- monoclinic In2GaAlSb3P (Cm): DFT-PBEsol bulk modulus 52 GPa
- rhombohedral InGaSSe (R3m): rev-vdW-DF2 bulk modulus 28 GPa
- TiRh4Al3 (I4/mmm): DFT-PBEsol bulk modulus 213 GPa
- cubic Zr3Zn (Pm-3m): PET-OMat-S (machine-learned potential) bulk modulus 83 GPa
- orthorhombic Cd4MgTe5 (Imm2): DFT-PBEsol bulk modulus 40 GPa
- Ca2Mg2SiGe5 (Pm): PET-OMAD-S (machine-learned potential) bulk modulus 47 GPa
- Sr2Ca2Pb2P2BiSb (Cm): PET-OMAD-S (machine-learned potential) bulk modulus 26 GPa
- antiperovskite Rb3AuO (Pm-3m): DFT-PBEsol bulk modulus 18 GPa
- tetragonal Ba2GaO3Br (P4/nmm): DFT-PBEsol bulk modulus 42 GPa
- tetragonal ZrPbO4 (I-4m2): PET-OMat-S+D3(BJ) (machine-learned potential) bulk modulus 145 GPa
- rhombohedral Na4BaBi2 (R-3m): PET-MAD-S 1.6 (machine-learned potential) bulk modulus 20 GPa
- KBaSeBr (P4/mmm): DFT-PBEsol bulk modulus 28 GPa
- tetragonal ZrCdGa2 (P4/mmm): DFT-HSE06 bulk modulus 100 GPa
- cubic Hg4TeS3 (P-43m): DFT-PBEsol bulk modulus 54 GPa
- orthorhombic NbRu5 (Cmmm): MACE-MPA-0 (machine-learned potential) bulk modulus 269 GPa
- tetragonal Ir5LiAl4 (P4/mmm): DFT-PBEsol bulk modulus 226 GPa
- trigonal SrZnO2 (strontium zincate) (P3121): SevenNet-l3i5 (machine-learned potential) bulk modulus 90 GPa
- tetragonal HfZr3Cu2 (P4mm): PET-OMat-S (machine-learned potential) bulk modulus 104 GPa
- orthorhombic La2CuAl (Pmm2): PET-OMat-S (machine-learned potential) bulk modulus 42 GPa
- Zr4PdHg (P4/mmm): PET-OMat-S (machine-learned potential) bulk modulus 102 GPa
- tetragonal TiVC2 (P4/mmm): DFT-r2SCAN bulk modulus 288 GPa
- rhombohedral GaAl4N5 (R3m): DFT-PBEsol bulk modulus 199 GPa
- Mn2FeCoHfZrSi4 (P2): PET-OMat-S (machine-learned potential) bulk modulus 164 GPa
- Ru6ZnGaSn4 (P6/mmm): DFT-r2SCAN (remark: doubtful) bulk modulus 144 GPa
- NaTl4Br3I2 (C2/m): PET-MAD-S 1.6 (machine-learned potential) bulk modulus 14 GPa
- rhombohedral RbAuH2 (R-3m): DFT-PBEsol bulk modulus 11 GPa
- tetragonal Mg2NaAlTe4 (I-42m): PET-OMAD-S (machine-learned potential) bulk modulus 31 GPa
- ZnB2GeO6 (R-3): DFT-PBEsol bulk modulus 177 GPa
- rhombohedral Ag2PbSnCl6 (R3): DFT-HSE06 bulk modulus 15 GPa
- tetragonal InAl2P2N (I-4m2): DFT-PBEsol bulk modulus 98 GPa
- orthorhombic CsH2SI (Pmma): DFT-PBEsol bulk modulus 6 GPa
- Y2PtCu (Fm-3m): DFT-r2SCAN bulk modulus 98 GPa